DFT results

HSE run on m-hafnium oxide, pair made of Hf-site Ta and Hf-site Lu, +1 charge state, S = 1/2, symmetry close to C1 finished: net unpaired spin on all hafnium atoms combined = -0.03 electrons, net unpaired spin on all lutetium atoms combined = 0.00 electrons, net unpaired spin on all oxygen atoms combined = 1.04 electrons, net unpaired spin on all tantalum atoms combined = 0.00 electrons